reaction C6H6* → CHCHCHCHCHCH* on Co(0001) / r2SCAN+rVV10//rev-vdW-DF2 (remark: the same calculation in rev-vdW-DF2 missed its lab check) / reaction barrier measured from the adsorbed reactant: 1.00 eV / saddle-point energy with respect to the gaseous reactant: -0.61 eV